Simulation summary

## Ag6Mn5AuF36 (P-1)
r²SCANh results
calculated energy band gap: 1.26 eV

## β-MgCl2 (P-3m1)
HSE06 results
calculated energy band gap: 6.95 eV
experiment: MgCl2 (R-3m): band gap = 9.2 eV

## NiLa₂Si (Amm2)
r2SCAN results
rigidity modulus: 18 GPa
Young modulus: 49 GPa

## Ba5Hg3O (I4/mcm)
HSE06 results
calculated energy band gap: 0.00 eV

## Ag2ScAlSi4O12 (C2), neutral O vacancy
HSE06 results
ΔM_tot per vacancy: 0.00 μB

## BaAgCuGeS4 (I-4)
r²SCAN+rVV10 results
B0: 60 GPa

## InZnAsSe(11-20) slab (R3m)
r²SCAN+rVV10 results
γ_surf: 0.57 J m-2

## MnGaAsF₁₂ (P1)
r²SCAN+U+rVV10 results
formation enthalpy: -2.44 eV/atom

## PtGe₂O₆ (P2₁/c), Cu interstitial
the study of a defect (r²SCAN, against HSE06's band edges) results
defect formation enthalpy at mid-gap EF under the growth conditions most favourable to the defect: 4.47 eV
formation energy of interstitial Cu at mid-gap, referenced to elemental Cu: 3.61 eV

## BaCaSi (Pnma)
HSE06 results
calculated energy band gap: 0.67 eV

## Y₂C electride
r²SCAN+rVV10 results
net magnetic moment μ: 0.10 Bohr magnetons per atom

## Zn₃Mg₂Li (P6₃/mmc)
r2SCAN results
mass density: 4.29 g cm⁻³
E_compound − E_competing phases: 13 meV atom⁻¹
cohesive energy: 1.73 eV/atom
DOS at the Fermi level: 0.31 per eV per atom
experiment: Zn3Mg2Li (MgNi2-type superstructure, P63/mmc): density = 4.03 g/cm³

## YZnAsO (R-3m)
HSE06 results
net magnetic moment μ: 0.00 Bohr magnetons per atom

## Al₂In₂Zn₃CdAs₄S₄ (P1)
r2SCAN results
net magnetic moment μ: 0.00 Bohr magnetons per atom

## Au₂Gd₄O₉(010) slab (Pbcn)
r2SCAN results
VBM depth below vacuum: 5.15 eV

## OsGe2 (C2/m)
r2SCAN results
formation enthalpy: -0.06 eV/atom